At the derived from the RPA on formation and cohesion (on r2SCAN's orbitals) level, tetragonal PdO (space group P42/mmc) shows a formation energy per O atom by the RPA of -1.13 eV.
At the derived from the RPA on formation and cohesion (on r2SCAN's orbitals) level, scheelite-type KReO4 shows a formation energy per O atom by the RPA of -2.93 eV.
According to derived from the RPA on formation and cohesion (on r2SCAN's orbitals), La3GaO6 (space group Cmc21) has a formation energy per O atom by the RPA of -5.50 eV.
At the derived from the RPA on formation and cohesion (on r2SCAN's orbitals) level, spinel CdIn2O4 shows a formation energy per O atom by the RPA of -3.00 eV.
At the derived from the RPA on formation and cohesion (on r2SCAN's orbitals) level, LaAgO2 (space group R-3m) shows a formation energy per O atom by the RPA of -4.59 eV.
According to derived from the RPA on formation and cohesion (on r2SCAN's orbitals), TiSnO4 (space group Cmmm) has a formation energy per O atom by the RPA of -3.82 eV.
At the derived from the RPA on formation and cohesion (on r2SCAN's orbitals) level, orthorhombic YInO3 shows a formation energy per O atom by the RPA of -4.75 eV.
At the derived from the RPA on formation and cohesion (on r2SCAN's orbitals) level, orthorhombic LaYO3 (space group Pnma) shows a formation energy per O atom by the RPA of -6.25 eV.
At the derived from the RPA on formation and cohesion (on r2SCAN's orbitals) level, NaMgVO4 (space group Cmcm) shows a formation energy per O atom by the RPA of -4.52 eV.
At the derived from the RPA on formation and cohesion (on r2SCAN's orbitals) level, hexagonal La2O3 (space group P-3m1) shows a formation energy per O atom by the RPA of -6.00 eV.
At the derived from the RPA on formation and cohesion (on r2SCAN's orbitals) level, LiMgVO4 (space group Cmcm) shows a formation energy per O atom by the RPA of -4.64 eV.
According to derived from the RPA on formation and cohesion (on r2SCAN's orbitals), BiScO4 (space group Cmmm) has a formation energy per O atom by the RPA of -3.21 eV.
According to derived from the RPA on formation and cohesion (on r2SCAN's orbitals), scheelite-type BaWO4 (space group I41/a) has a formation energy per O atom by the RPA of -4.21 eV.
At the derived from the RPA on formation and cohesion (on r2SCAN's orbitals) level, La2B4O9 (space group P-1) shows a formation energy per O atom by the RPA of -5.18 eV.
At the derived from the RPA on formation and cohesion (on r2SCAN's orbitals) level, α-Rh2O3 shows a formation energy per O atom by the RPA of -1.35 eV.
According to derived from the RPA on formation and cohesion (on r2SCAN's orbitals), SrCa3Hf4O12 (space group Pm) has a formation energy per O atom by the RPA of -6.08 eV.